compound  symmetry  method  result
Ru2MgNa3O6  P-1  DFT (r2SCAN)  ΔHf -1.71 eV atom⁻¹
MnCsH3  P63/mmc  DFT (r2SCAN)  Vzz(Cs) 4.82 ×10²¹ V/m²; EFG asymmetry parameter η at the Cs site 0.01; Cs quadrupolar coupling magnitude 0.400 MHz; highest nuclear quadrupole resonance frequency of cesium 0.086 MHz; Vzz(Mn) -3.68 ×10²¹ V/m²; EFG asymmetry parameter η at the Mn site 0.00
Be2BO4H  Pbca  DFT (r2SCAN)  bulk modulus 80 GPa
Nd3WO9B  P63  DFT (r2SCAN)  elastic constant C11 221 GPa; elastic constant C12 96.4 GPa; elastic constant C13 89.1 GPa; elastic constant C33 212 GPa; elastic constant C44 56.4 GPa